DFT results

Hf16Mo16(CN)C31 (R3m), no spin by DFT (r2SCAN) => volumetric mass density 10.73 g cm⁻³, energy of cohesion 7.24 eV per atom, total DOS at the Fermi energy 0.099 per eV per atom
Na2TeO4 (Pbcn) by hybrid DFT (HSE06) => formation energy per atom -1.4 eV per atom [experiment: Na2TeO4 (phase not stated): formation enthalpy = -1270.7 kJ/mol (298 K)]
SbO(PO4) (C2/c) by r2SCAN for the defects, against the other code's G0W0 band edges => Fermi-level limit for hole doping measured upward from the one-shot GW valence band top 1.99 eV, n-type Fermi-level limit below the G₀W₀ conduction band edge -0.54 eV
tetragonal Nb₂O₆V (P4₂/mnm, no. 136) by DFT (r2SCAN) => formation energy per atom -2.8 eV per atom
tetragonal B₄Ir₄La(0 0 1) (P4₂/n, no. 86) by the study of adsorption in HSE06 (starting from r2SCAN's structures) => S adsorption energy (HSE06) -2.56 eV
cubic BaO₃Pd (Pm3̄m, no. 221) by DFT (r2SCAN) => cell volume per atom 13 Å^3/atom
tetragonal MgPd (P4/mmm, no. 123), NSP calculation by DFT (r2SCAN) => bulk elastic modulus 105 GPa
orthorhombic BaCdO₂ (Pnma, no. 62) by G0W0 with spin-orbit coupling => calculated energy band gap 2.5 eV
Ti4NbIn3 (I4/mmm) by DFT (r2SCAN) => formation energy per atom -0.2 eV per atom
orthorhombic BaCu₂Te₂ (Pnma, no. 62), neutral missing Te atom, Te-rich limit by r2SCAN+rVV10 => formation enthalpy 2.5 eV
ilmenite-type ZnSnO3 (R-3), (0001) surface, slab: large by the study of adsorption in HSE06+D4 (starting from r2SCAN's structures) => E_ads of OH (HSE06+D4) 2.32 eV
orthorhombic CdGaSbTe (Pmn2₁, no. 31) by Slack's formula on r2SCAN+rVV10's elastic constants => phonon thermal conductivity at room temperature (Slack model) 2.3 W m⁻¹ K⁻¹